We ran DFT-PBE on a TiNbSi₄(010) slab (space group Amm2) (3.5 Å thick film) (remark: doubtful: it includes the strain energy of another functional's geometry) and found that its specific surface energy is 2.04 J m-2.
We ran vdW-DF-C09 on a 2D sheet of Hf₂ZrTiS₈ (space group P2/m) (thickness of 2 layers) and found that its EA is 5.57 eV.
When a neutral vacancy on the manganese sublattice (VMn) in InMnO₃ (space group P6₃/mmc) (periodic cell with 30 atoms) is calculated with DFT-PBEsol (remark: not the ground state), the mean outward relaxation of the nearest neighbours around the defect is 0.289 Å and the maximum atomic displacement in the host lattice is 0.407 Å.
When a GeSiO₄(110) slab (space group C222₁) (5.0 Å thick film) is calculated with PBE0@PBE, the EA is 3.17 eV.
When an YNbO₄(001) slab (space group P2/c) (8.0 Å thick film) is calculated with DFT (LDA), the ionization energy is 7.36 eV.
We ran PET-MAD-S 1.6+D3(BJ) (machine-learned potential) on a 2D sheet of GeS₂ (space group P4₂/nmc) (thickness of 2 layers) and found that its energy of cleavage is 0.31 J m-2.
When a HgMg₂SeTe₂(100) slab (space group Imm2) (6.7 Å thick film) is calculated with DFT-PBEsol, the ionization energy is 5.41 eV.
When a hexagonal Gd₂O₃(0001) slab (space group P3̄m1) (11.7 Å thick film) is calculated with DFT-PBEsol, the specific surface energy is 0.86 J m-2.
When a (100) film of BaHCl (about 9 Å thick, with Sr for the outermost Ba) is calculated with RPBE, the EA is 1.35 eV.
We ran DFT (LDA) on a NiZnSe₂(112̄0) slab (space group R3̄m) (3.6 Å thick film) (remark: doubtful: it includes the strain energy of another functional's geometry) and found that its specific surface energy is 0.68 J m-2.
When Al substituting for Sc in YSc2N3 (space group C2/m) (1 in 10) is calculated with DFT-PBEsol, the cell parameter a is 5.633 Å, the lattice parameter b is 9.726 Å, the cell length c is 3.231 Å, the average distance from the impurity site to the 6 nearest atoms is 2.234 Å and the per-atom volume change ΔV/V0 is -1.179 %.
We ran DFT-PBEsol on a hexagonal Lu₂O₃(0001) slab (5.8 Å thick film) and found that its EA is 3.22 eV. When Lu2O3 (Ia-3) is measured, the electron affinity is 2 eV.